cubic O6Ra2SbSc [Fm-3m, no. 225] by PBEsol => formation energy per atom -2.73 eV per atom